WC predicts that SrLaO4 (010) in Cm, #8 (10.1 Å thick film) has a DOS near EF (about ±0.2 eV) of 1.149 states/eV per atom.
DFT-PBEsol gives the (010) surface of AuAg4In in Cmmm (12.5 Å film) (remark: doubtful) a DOS near EF (about ±0.2 eV) of 0.251 states/eV per atom.
DFT-r2SCAN predicts that ordered Ta0.5Nb0.5C (11-20) in R3m, #160 (9.3 Å thick film) has a DOS near EF (about ±0.2 eV) of 0.302 states/eV per atom.
BEEF-vdW gives a (001) film of RuFeIr3 (about 10 Å thick (on the ordered crystal's own axes)) a DOS near EF (about ±0.2 eV) of 1.150 states/eV per atom, a spin polarization near the Fermi level of 1.62 % and a highest spin moment of any atom of 2.243 μB.
DFT-PBEsol predicts that MoPt2Ag in P4/mmm, #123 has a DOS near EF (about ±0.2 eV) of 0.546 states/eV per atom, a mean Fermi velocity ⟨vF⟩ of 5.519 10⁵ m/s, a Hill-averaged shear modulus GH of 96.81 GPa, a Hill Young's modulus EH of 253.9 GPa, a c11 of 411.6 GPa and a c12 of 105.3 GPa.
DFT-PBEsol gives MgAuZn2 (100) in I4/mmm, #139 (4.0 Å thick film) (remark: doubtful) a DOS near EF (about ±0.2 eV) of 0.352 states/eV per atom.
rev-vdW-DF2 predicts that Mg2Rh3In (110) in P4/mmm, #123 (6.6 Å thick film) has a DOS near EF (about ±0.2 eV) of 0.922 states/eV per atom.
v2-sregTM gives TiNbMoAl (110) in P4mm, #99 (6.9 Å thick film) a DOS near EF (about ±0.2 eV) of 0.954 states/eV per atom.
DFT-PBEsol gives the (110) surface of V4W3Cr in P4/mmm (8.5 Å film) a DOS near EF (about ±0.2 eV) of 1.000 states/eV per atom.
DFT-r2SCAN predicts that Hf10Ga6C (10-11) in P-31m, #162 (8.7 Å thick film) has a DOS near EF (about ±0.2 eV) of 0.832 states/eV per atom.
MS-B86bl predicts that Ca4Pt3 in R-3m has a DOS near EF (about ±0.2 eV) of 0.360 states/eV per atom.
r²SCAN+SOC predicts that MgY2Rh3 (10-10) in P-3m1, #164 (4.0 Å thick film) (remark: doubtful) has a DOS near EF (about ±0.2 eV) of 0.511 states/eV per atom.
DFT (LDA) predicts that Sr2Cu (101) in I4/mmm, #139 (11.0 Å thick film) has a DOS near EF (about ±0.2 eV) of 0.902 states/eV per atom.
MVS gives HfNb2WN4 (11-20) in P-6m2, #187 (7.4 Å thick film) a DOS near EF (about ±0.2 eV) of 0.350 states/eV per atom.
DFT-PBEsol gives the (110) surface of Y4CuIn in P21/m (8.3 Å film) a DOS near EF (about ±0.2 eV) of 1.064 states/eV per atom.
DFT-HSE06 gives SrCaAu2Ga2 (11-20) in P-3m1, #164 (9.1 Å thick film) a DOS near EF (about ±0.2 eV) of 0.470 states/eV per atom.